Formula  Space group  Case  measured  Functional  Result
PdZrF6  R-3, rhombohedral  -  -  r2SCANh  calculated energy gap 3.95 eV
Tm2Mo3Si4(0 1 0) surface  P2_1/c, monoclinic  -  -  r²SCAN  vacuum work function 3.42 eV
MnSc2S4  Fd-3m  (311) surface  -  r²SCAN  surface energy γ 0.79 J/m²
ordered CdTe0.75S0.25  R3m, rhombohedral  -  -  r²SCAN  average electron effective mass 0.13 m_e
Pa2Os6B(1 1 0) surface  Fm-3m, cubic  -  -  r²SCAN  vacuum work function 4.15 eV
scheelite-type yttrium arsenate  I4_1/a, tetragonal  temperature: 300, grain: 20, mass of: Y, mass: 175.0  -  Boltzmann equation in r2SCAN, with Y's mass set to 175  average lattice thermal conductivity at 300 K (BTE, r2SCAN) with the atomic mass of one element changed 8.86 W/(m K); maximum directional κ_L at 300 K from the r2SCAN phonon Boltzmann transport equation with one element's mass modified 9.87 W/(m K); lowest directional κ_L at 300 K (r2SCAN, phonon BTE, mass of one element altered) 6.84 W/(m K); κ_L,max/κ_L,min at 300 K (r²SCAN, BTE, mass of one element modified) 1.44; orientationally averaged lattice thermal conductivity κ_l at 300 K with monoisotopic elements and mass substitution on one species (Peierls–Boltzmann equation, r2SCAN) 8.87 W/(m K); r²SCAN BTE mode-averaged phonon linewidth normalized by frequency at 300 K with mass substitution on one element 1.08 %
PrZn2P2  P-3m1, trigonal  -  -  r²SCAN  calculated density 5.63 g/cm^3; signed distance to the hull of all other phases (positive above) 46 meV/atom; D(E_F) 0.35 per eV per atom
Hf2Se  P-3m1  -  -  r²SCAN  mean atomic volume 21.0 Å³ per atom
CdIn2Se4  I-42m  -  -  r2SCAN+rVV10  κ_ph,a (300 K, r2SCAN BTE) 4.83 W/(m K); r2SCAN lattice thermal conductivity κ_L in the b direction at 300 K from the phonon Boltzmann equation 4.83 W/(m K); r2SCAN BTE lattice thermal conductivity along c at 300 K 3.28 W/(m K); phonon mean free path at 50% cumulative lattice thermal conductivity at 300 K (BTE, r2SCAN) 44.3 nm; directionally averaged lattice thermal conductivity κ_l at 300 K for a monoisotopic composition (Peierls–Boltzmann equation, r2SCAN) 4.39 W/(m K); four-phonon (4ph) share of scattering among the phonons responsible for heat transport at 300 K from the Peierls–Boltzmann equation in r2SCAN 13.0 %
Sc4GaTe  Pnma, orthorhombic  -  -  r²SCAN  calculated density 4.68 g/cm^3; signed distance to the hull of all other phases (positive above) 16 meV/atom; cohesive energy 4.27 eV atom⁻¹; D(E_F) 0.60 per eV per atom
SrRh12B6  R-3m  (13-41) surface  -  r²SCAN  vacuum work function 4.71 eV
CaCu2S2  P-3m1  -  -  HSE06  calculated energy gap 2.48 eV
ScAgSn  Ima2  -  -  r²SCAN  magnetization M 0.00 Bohr magnetons per atom
ordered Ga0.5Al0.5Sb(1 0 0) surface  P-4m2, tetragonal  -  -  r²SCAN  surface energy γ 0.61 J/m²
Na2MgSi3O8  P2_1, monoclinic  -  -  G₀W₀@r2SCAN  calculated minimum direct band gap (G0W0+SOC) 8.14 eV; calculated direct QP gap minus fundamental QP gap (G_0W_0, SOC included) 0.02 eV
Ba3InN  P4/mbm, tetragonal  -  -  r²SCAN  modulus of rigidity (G) 17 GPa; Young's modulus of elasticity 43 GPa
NiRhTeO6  P42nm  -  -  r2SCAN+U  Λ_50 (r2SCAN+U phonon BTE, 300 K) 89.9 nm; four-phonon contribution to the total scattering rate of heat-carrying phonons at 300 K (BTE, r2SCAN+U) 3.0 %
LaMgCu2  P6_3/mmc, hexagonal  -  -  r²SCAN  B_0 59 GPa
tantalum diarsenide  C2/m, monoclinic  -  density = 10.34 g/cm³ (NbAs2 type, X-ray density, X-ray diffraction)  r²SCAN  calculated density 10.14 g/cm^3; signed distance to the hull of all other phases (positive above) -113 meV/atom; cohesive energy 5.10 eV atom⁻¹; D(E_F) 0.07 per eV per atom
thallous phosphate  P6_3, hexagonal  -  -  r2SCAN+rVV10  mean atomic volume 18.6 Å³ per atom
ordered MgTe0.75Se0.25  P-4m2, tetragonal  -  -  HSE06  calculated minimum direct band gap 3.03 eV; calculated energy gap including spin-orbit interaction 2.75 eV; calculated density 3.65 g/cm^3; signed distance to the hull of all other phases (positive above) 15 meV/atom
cobalt thiogallate  I-4, tetragonal  -  -  r2SCAN+rVV10  B_0 53 GPa
CuAlTeSe  Cc  -  -  r²SCAN  ΔH_f -0.57 eV atom⁻¹
nickel antimonate  P4_2/mnm, tetragonal  temperature: 300  -  Boltzmann equation in r2SCAN+U  average phonon linewidth-to-frequency ratio at 300 K from the Boltzmann transport equation with r2SCAN+U 0.77 %; proportion of κ_lat due to intermode phonon tunnelling at 300 K (Boltzmann transport, r²SCAN+U) 1.14 %